Ga6Al2N3As5 [P1], C substituting for N (site 2 of 3), 1 in 6 by BLYP+D3 (remark: doubtful: it includes the strain energy of another functional's geometry) -> substitution energy 1.94 eV
Bi4SnSiO10 [Cm] by SCAN (remark: doubtful: it includes the strain energy of another functional's geometry) -> formation energy per atom -1.64 eV atom⁻¹